Calculated properties

optB88-vdW//rev-vdW-DF2 predicts that the reaction CH2CCCHCHC* → CHCCCHCHC* + H* on Ir(211) (remark: not checked against measurements) has a reaction energy for separately adsorbed reactants and products of -0.34 eV. HSE06-D3(BJ)//r²SCAN+rVV10 gives the reaction O-H* + Ru(cymene)(chd) → O-Ru(chd)(cymene·H)* (Ru(cymene)(chd) = (1,3-cyclohexadiene)(p-cymene)ruthenium) on non-crystalline HfO$_{2}$ with 6.7 surface OH groups per square nanometer (A = 1.19 nm² per cell) (remark: not checked against measurements; one patch of a glass that a learned potential made) an energy of the adsorbed products relative to the separated reactants of -0.20 eV. rev-vdW-DF2 predicts that the reaction Al(CH3)2F* → Al(CH3)F* + CH3* on Rh(111) (remark: this method puts whole depositions too far uphill) has a reaction energy for separately adsorbed reactants and products of -0.21 eV. optB88-vdW//r²SCAN+rVV10 predicts that the reaction HfCl4 → HfCl3* + Cl* at a full inhibitor layer of pyridine (bound by pyridine → C5H4N* + ½ H2; 4.6 per nm²) on bare Mo(110) (1.54 nm² cell) (remark: not checked against measurements; other bonds change too) has an energy of the adsorbed products relative to the separated reactants of -0.15 eV.